learned potential, on a structure that it relaxed and DFT didn't gives a Cu₅Be₂In(0 0 1) slab in P4/mmm, no. 123 an adsorption energy of atomic chlorine with the structure optimized and evaluated by a machine-learning potential of -1.28 eV, an E_ads(OH) from MLIP relaxation of -0.06 eV and an adsorption energy difference E_ads(Cl) − E_ads(OH) from MLIP relaxations of -1.22 eV.
PET-MAD, on a structure that it relaxed and DFT didn't predicts that a B2 HfCo(1 1 0) slab in Pm3̄m, no. 221 has an adsorption energy of atomic chlorine with the structure optimized and evaluated by a machine-learning potential of -2.35 eV, an E_ads(OH) from MLIP relaxation of -2.14 eV and an adsorption energy difference E_ads(Cl) − E_ads(OH) from MLIP relaxations of -0.20 eV.
learned potential, on a structure that it relaxed and DFT didn't gives the (001) surface of Hf2Cu2In in P4/mbm an adsorption energy of atomic chlorine with the structure optimized and evaluated by a machine-learning potential of -3.17 eV, an E_ads(OH) from MLIP relaxation of -2.54 eV and an adsorption energy difference E_ads(Cl) − E_ads(OH) from MLIP relaxations of -0.63 eV.
learned potential, on a structure that it relaxed and DFT didn't predicts that a Heusler Ni₂TaAl(1 1 0) slab has an adsorption energy of atomic chlorine with the structure optimized and evaluated by a machine-learning potential of -2.31 eV, an E_ads(OH) from MLIP relaxation of -1.57 eV and an adsorption energy difference E_ads(Cl) − E_ads(OH) from MLIP relaxations of -0.73 eV.
PET-MAD, on a structure that it relaxed and DFT didn't gives a B2 TiCo(1 1 0) slab an adsorption energy of atomic chlorine with the structure optimized and evaluated by a machine-learning potential of -2.35 eV, an E_ads(OH) from MLIP relaxation of -1.98 eV and an adsorption energy difference E_ads(Cl) − E_ads(OH) from MLIP relaxations of -0.38 eV.
PET-MAD, on a structure that it relaxed and DFT didn't predicts that a HfTi₂B₂C₂(101̄7) slab in R3m, no. 160 has an adsorption energy of atomic chlorine with the structure optimized and evaluated by a machine-learning potential of -2.43 eV, an E_ads(OH) from MLIP relaxation of -2.10 eV and an adsorption energy difference E_ads(Cl) − E_ads(OH) from MLIP relaxations of -0.33 eV.